Simulation summary

Within r2SCAN, CoNi2B3 [C2/m, #12] (at 6 GPa) is found to have a largest B–ligand distance in the first coordination shell of 1.803 Å and a volumetric strain of -1.964 %.
TaMo3As4 [Fmm2, #42] was studied in PBE, where its average volume per atom equals 16.7 A^3/atom.
Within PET-OMat-S (machine-learned potential), RhNiAuZn [F-43m, #216] is found to have a ΔE_f of -0.09 eV atom⁻¹.
Within PBEsol, titanium orthosilicate [P2, #3] (shear strain of +1.5% between the [100] and [001] directions) is found to have an avg. NN distance r_NN of 1.676 Å, a minimum first-shell distance around O of 1.625 Å and a largest O–ligand distance in the first coordination shell of 1.816 Å.
Within r2SCAN+D3(BJ), AuGaO2 [P4mm] is found to have a mean Fermi velocity ⟨v_F⟩ of 2.203 10⁵ m/s.
A two-dimensional structure of Cd2AsCl was studied in HSE06, where its theoretical E_g equals 0.54 eV.
Within PBE, AlIn3O6 [R3] (-1% biaxial strain in the (10-10) plane) (remark: doubtful) is found to have a direction-averaged hole mass m_h (harmonic mean) of 2.376 m_0.
Within LAK, γ-TiCu [P4/nmm] is found to have a N(E) within ~0.2 eV of E_F of 0.544 states/eV per atom and a mean Fermi velocity ⟨v_F⟩ of 3.988 10⁵ m/s.